Calculated properties

## Nb3W3Co6Pt [#8]
PET-OMat-S (machine-learned potential) results
remark: without LO-TO splitting
highest zone-center phonon frequency: 354 cm-1